First-principles data

We ran r2SCAN + SOC on mobile holes (h⁺) in K2Cu2GeS4 (P2/c) and found that its Seebeck coefficient (1e+18 cm⁻³ doping, 600 K) is 792 uV/K, its Seebeck coefficient (1e+19 cm⁻³ doping, 600 K) is 594 uV/K, its Seebeck coefficient (1e+20 cm⁻³ doping, 600 K) is 396 uV/K and its Seebeck coefficient (1e+21 cm⁻³ doping, 600 K) is 196 uV/K.
When negative charge carriers (e⁻) in Ba2Zn2P2O (C2/m) is calculated with r2SCAN + SOC, the Seebeck coefficient (1e+18 cm⁻³ doping, 600 K) is -475 uV/K, the Seebeck coefficient (1e+19 cm⁻³ doping, 600 K) is -280 uV/K and the Seebeck coefficient (1e+20 cm⁻³ doping, 600 K) is -112 uV/K.
When holes in PrCoAl4 (Pmma) is calculated with HSE06 hybrid DFT, the Seebeck coefficient (1e+18 cm⁻³ doping, 600 K) is -15 uV/K, the Seebeck coefficient (1e+19 cm⁻³ doping, 600 K) is -14 uV/K, the Seebeck coefficient (1e+20 cm⁻³ doping, 600 K) is -11 uV/K and the Seebeck coefficient (1e+21 cm⁻³ doping, 600 K) is 25 uV/K.
When negative charge carriers (e⁻) in ordered In0.5Al0.5Sb (R3m) is calculated with HSE06 + SOC, the Seebeck coefficient (1e+18 cm⁻³ doping, 600 K) is -470 uV/K, the Seebeck coefficient (1e+19 cm⁻³ doping, 600 K) is -294 uV/K, the Seebeck coefficient (1e+20 cm⁻³ doping, 600 K) is -151 uV/K and the Seebeck coefficient (1e+21 cm⁻³ doping, 600 K) is -65 uV/K.